First-principles data

r2SCAN run on Ru3Ni2Cu (space group P4mm), -2.25% biaxial strain in the (001) plane finished: volume = 12 Å^3/atom
r2SCAN run on Fe6AlGe (space group P-6m2), spins ferromagnetic finished: volume = 12 Å^3/atom
LDA run on HfTi2Si3 (space group No. 2) finished: calculated energy gap = 0.0 eV
PET-OMat-S (machine-learned potential) run on Mo2Co3Si (space group P63/mmc), on the lattice of Mn2Co3Si finished: elastic tensor component C44 = 124.7 GPa, Poisson's ratio (Voigt–Reuss–Hill average) = 0.257, polycrystalline P-wave velocity = 6.850 km/s, speed of sound (shear waves, polycrystal) = 3.920 km/s, Debye temperature derived from elastic moduli = 567.8 K
HSE06 run on MgTa2S4 (space group Pnnm) finished: formation energy per atom = -1.3 eV atom⁻¹
PET-OMat-S (machine-learned potential) run on Ti2NbSn (space group No. 131) finished: max. Γ phonon freq. (computed cell) = 286.4 cm^-1
r2SCAN run on AuSbTe2 (space group Cmmm) finished: formation energy per atom = 0.0 eV atom⁻¹
vdW-DF2 run on BeCo2Si (space group P4/mmm) finished: volume = 10 Å^3/atom
HSE06 run on SrVSbO6 (space group No. 2), P-1 ordering, 33% unlike pairs (remark: doubtful: it includes the strain energy of another functional's geometry) finished: ΔE vs. Cm order = -51.68 meV/atom
optPBE-vdW run on Na2TlPSe4 (space group I-42m) finished: formation energy per atom = -0.6 eV atom⁻¹
PET-OMAD-S (machine-learned potential) run on Tl2ZnS2 (space group Ibam) finished: volume = 25 Å^3/atom
LDA run on CrFe2Ru (space group No. 99) (remark: not the ground state) finished: calculated energy gap = 0.0 eV
rVV10 run on C2N2S (space group No. 64) finished: reciprocal of the direction-averaged inverse hole effective mass = 1.900 mₑ
r2SCAN run on Rh3IrAl4 (space group No. 123), pressure: 2.5 GPa finished: volume = 13 Å^3/atom
PBEsol run on MgVF6 (space group No. 12), -1% (100) biaxial strain finished: net spin moment = 0.1 μB/atom
r2SCAN run on Ag2CdGeSSe3 (space group No. 1) finished: volume = 26 Å^3/atom
PET-OMat-S (machine-learned potential) run on Zr2MnIn (space group P4/mmm) (remark: without LO-TO splitting) finished: top zone-centre optical mode = 223 cm^-1
CHGNet 0.3.0 (machine-learned potential) run on LaOsSbO6 (space group No. 149) finished: volume = 14 Å^3/atom
LDA run on IrCo2Cu2Al (space group Imm2) finished: calculated energy gap = 0.0 eV
PBEsol run on W2S (space group No. 12), lattice parameters set to W2Se values finished: density of states N(E) averaged over approximately EF ± 0.4 eV = 0.595 states/eV per atom
HSE06 run on In3AlGaP2As3 (space group No. 6) finished: a = 7.157 Å, b-axis length = 4.133 Å, lattice parameter c = 17.11 Å, volumetric mass density = 4.822 g/cc, average nearest-neighbor distance = 2.498 Å, lattice angle β of the conventional cell = 98.01 degrees
OFR2 run on InGeP (space group P3m1) finished: formation energy per atom = 0.0 eV atom⁻¹
r2SCAN+rVV10 run on NbNi2CoAl2 (space group No. 51) finished: density of states N(E) averaged over approximately EF ± 0.4 eV = 0.621 states/eV per atom
PET-MAD-S 1.6 (machine-learned potential) run on YCu4Al2 (space group I4/mmm), -1.2% biaxial strain in the (001) plane finished: volume = 14 Å^3/atom